DFT results

At the r2SCAN+rVV10 level, RbPrO$_{2}$ in R$\bar{3}$m, No. 166 shows a highest vibration at Γ, without the longitudinal shift of 444 cm⁻¹, a frequency of the strongest Raman line of 338 cm⁻¹, a scattering efficiency of the strongest Raman line above 50 cm⁻¹ of 142.2 10⁻⁹ per cm and steradian, a share of the strongest Raman line in the spectrum's area of 94 % and a scattering efficiency of all the Raman lines above 50 cm⁻¹, longitudinal ones aside of 151.6 10⁻⁹ per cm and steradian. At the r²SCAN level, TaSi$_{2}$N$_{4}$ in R3m, No. 160 shows a highest vibration at Γ, without the longitudinal shift of 1043 cm⁻¹, a lowest optical vibration of 132 cm⁻¹ and a root-mean-square frequency of the vibrations of 560 cm⁻¹.